Heusler MnPd2Sn / optB86b-vdW / formation energy from the elements: -0.38 eV per atom
AgInAu2Sn2 (R3m) / PBEsol / c33: 109.3 GPa / c44: 9.93 GPa / ħω_p (directional average): 6.146 eV / ħω_p,ab: 6.219 eV / intraband plasma energy for polarisation parallel to the c axis: 5.997 eV / direction-averaged ρλ: 13.89 10⁻¹⁶ Ω m²
SiGeBi2Se6 (P31m) / LDA (remark: doubtful: the gap is so narrow that the bands may be inverted) / orientationally averaged effective hole mass (harmonic average): 0.212 m0
K2ZnSiTe4 (I-42m) / ωB97X / calculated VBM–CBM gap: 6.03 eV